PBE run on 2H-SiC in P63mc finished: E − E(R3m) = 3.26 meV per atom